Calculated properties

Sr2Ru4Si2AsP (Amm2) / MS1 / mean atomic volume 18.4 A^3/atom
Au2Cu (I4/mmm, no. 139) / PBEsol / mean atomic volume 15.2 A^3/atom
CuInSn (F-43m) / r²SCAN-L / mean atomic volume 21.7 A^3/atom
LaAl2Si2 (P-3m1, no. 164) / r²SCAN+D3(BJ) / mean atomic volume 21.5 A^3/atom
RuPt2RhAl2 (P-4m2, no. 115) / r²SCAN+SOC / mean atomic volume 16.8 A^3/atom
NbSTe (P3m1, no. 156) / rVV10 / mean atomic volume 24.2 A^3/atom
HfSeTe (P3m1, no. 156), under uniaxial strain of +3.6% in the [11-20] direction / HSE06+D3(BJ) / mean atomic volume 26.5 A^3/atom
Ag3NbS4 (I-43m, no. 217) / r²SCAN+rVV10 / mean atomic volume 19.1 A^3/atom